DFT results

| Formula | Symmetry | System | Theory | WF [eV] |
|---|---|---|---|---|
| Nb2NiP(100) surface | #11 | nonmagnetic calculation | r²SCAN | 4.4 |
| NbCoRu(21-30) surface | #194 | - | r²SCAN | 4.4 |
| Sc3IrO | Cmcm | (130) surface | r²SCAN | 3.6 |
| Hg8Bi(010) surface | #2 | - | r²SCAN | 4.1 |
| YCu4Al | Cmmm | (201) surface | r²SCAN | 4.0 |
| ordered Zr0.5Ti1.5Ge(110) surface | #107 | - | r²SCAN | 4.2 |
| Fe2Co2Al | R-3m | (01-18) surface | r²SCAN | 4.4 |
| Pd5GaAl2(114) surface | #139 | - | r²SCAN | 4.8 |
| PrPd2Cu3(110) surface | #44 | - | r²SCAN | 4.4 |
| LaCdO | P4/nmm | (102) surface | r²SCAN | 2.5 |
| NbV2C2(0001) surface | #166 | - | r²SCAN | 4.4 |
| Sr3Pt2Cu | Pnma | (001) surface | r²SCAN | 2.9 |
| Mo3N2(10-17) surface | #166 | - | r²SCAN+rVV10 | 4.3 |
| Hf3NiGe3(001) surface | #12 | nonmagnetic calculation | GGA-PBEsol | 4.0 |
| Sc3IrC4(111) surface | #12 | - | r²SCAN | 2.9 |
| Ti2WSi2(211) surface | #127 | - | r²SCAN | 4.4 |